DFT results

Q: What does PET-OMat-S (machine-learned potential) give for zinc-site boron in kesterite-type ZnCu2GeSe4 (1 of 4 replaced)?
A: The ΔE_sub is 2.34 eV.

Q: What does SevenNet-l3i5 (machine-learned potential) give for gallium-site tin in GaInP2 (No. 31) (-2.25% biaxial strain in the (001) plane, 1/8 doping)?
A: The ΔE_sub is 0.85 eV.

Q: What does GGA-PBEsol give for phosphorus-site arsenic in TiHfSbP (No. 186) (1 of 8 replaced) (remark: doubtful: it includes the strain energy of another functional's geometry)?
A: The ΔE_sub is 0.78 eV.

Task: estimate the WC result for lithium-site zinc (site 1 of 3) in MgLi2Si (No. 215) (1 of 16 replaced) (remark: doubtful: it includes the strain energy of another functional's geometry).
Answer: ΔE_sub 0.77 eV

Q: What does DFT-LDA give for Ga substituting for Si (site 2 of 2) in GeSi5N8 (I-4) (1 in 10)?
A: The ΔE_sub is 2.85 eV.

Task: estimate the PBE+D3(BJ) result for sulfur-site phosphorus in GaLiS2 (No. 164) (1 of 18 replaced) (remark: doubtful: it includes the strain energy of another functional's geometry).
Answer: ΔE_sub 2.60 eV

Task: estimate the r²SCAN+rVV10 result for sulfur-site bromine (site 4 of 4) in 6R-TaS2 (1 of 16 replaced).
Answer: ΔE_sub -0.19 eV

Q: What does SevenNet-0 (machine-learned potential) give for titanium-site molybdenum in rock-salt TiN (1 of 16 replaced)?
A: The ΔE_sub is 3.30 eV.

Q: What does GGA-PBE give for tin-site gallium in SnTiSr2O6 (No. 87) (1 of 4 replaced)?
A: The ΔE_sub is 1.20 eV.

Q: What does GGA-PBEsol give for aluminum-site tin in AlGaCu2O4 (No. 164) (-1.2% biaxial strain in the (0001) plane, 1/4 doping)?
A: The ΔE_sub is 6.54 eV.

Q: What does SevenNet-l3i5 (machine-learned potential) give for scandium-site zirconium (site 2 of 2) in AlGaSc2O6 (No. 146) (1 of 8 replaced)?
A: The ΔE_sub is 1.33 eV.

Task: estimate the GGA-PBE result for oxygen-site chlorine (3-fold site) in PbAg4SrO4 (No. 5) (1 of 12 replaced).
Answer: ΔE_sub 1.30 eV

Q: What does rSCAN give for gallium-site cadmium in Sc3GaN4 (No. 25) (1 of 4 replaced) (remark: doubtful: it includes the strain energy of another functional's geometry)?
A: The ΔE_sub is 2.14 eV.

Q: What does GGA-PBEsol give for boron-site silicon (site 1 of 3) in B3Al4NAs6 (No. 8) (1 of 9 replaced)?
A: The ΔE_sub is 0.13 eV.

Task: estimate the DFT-LDA result for aluminum-site germanium in G-phase Al12Mn (1 of 24 replaced) (remark: doubtful: it includes the strain energy of another functional's geometry).
Answer: ΔE_sub 0.26 eV

Q: What does DFT-LDA give for hafnium-site scandium in 1T-HfS2 (No. 164) (+3% biaxial strain in the (0001) plane, 1/9 doping) (remark: doubtful: it includes the strain energy of another functional's geometry)?
A: The ΔE_sub is 0.24 eV.